| compound | system | functional | remark | ²⁷Al isotropic hyperfine coupling constant [MHz] | ²⁷Al anisotropic hyperfine constant b (A∥ = a + 2b) [MHz] |
|---|---|---|---|---|---|
| w-aluminum nitride | Si-on-Al substitution complexed with a Hf-on-Al substitution, charge +1, spin 1/2, about C1 symmetry, nucleus: Al with 4 N at 1.88 to 1.91 Å, 5.33 Å from the atom with the most spin | r²SCAN on HSE06 geometries | sensitive to the k-mesh; rough, as it's sensitive to the k-mesh; the isotropic part lacks core polarization | 19.4 | 0.80 |
| alpha-alumina | Zr-on-Al substitution complexed with a La-on-Al substitution, charge +2, spin 1/2, about C1 symmetry, nucleus: Al with 6 O at 1.78 to 2.03 Å, 1.97 Å from the atom with the most spin | PBEsol on HSE06 geometries | the isotropic part lacks core polarization | -11.2 | 0.63 |